Q: What does r2SCAN meta-GGA give for AgBaPO₄ in P4̄2₁m?
A: The electron effective mass is 0.56 m0.